FeRhSi₂Y (space group I-4m2) by r²SCAN+rVV10 -> net magnetic moment μ 0.0 Bohr magnetons per atom
Al₆C₃N₂ (space group R-3m) by r²SCAN -> net magnetic moment μ 0.0 Bohr magnetons per atom